Q: What does PBEsol ΔSCF on r2SCAN+rVV10 geometries give for a surface O atom (bonded to Si, and to Hf of the adsorbate; 0.3 Å below the adsorbate-free surface's top heavy atom) beside the adsorbed product of the step O-Hf(C5H5)(NMe2)2* + H2O2 → O-Hf(C5H5)(NMe2)(OOH)* + HNMe2 (earlier: HfCp(NMe2)3 binds at O-H and loses NMe2 as HNMe2) on α-cristobalite SiO₂(101) surface with 4.9 single silanol groups per nm² (coverage 0.61 × 10¹⁴ cm⁻²) (remark: its lab check passed, but had no case like this; the product may have lower forms)?
A: The O 1s binding energy (referenced to the vacuum level of the adsorbate-free surface, calibrated to one measured line) is 536.46 eV and the oxygen 1s core-electron binding energy shift (ΔCEBE) from the same level in the substrate is -1.48 eV.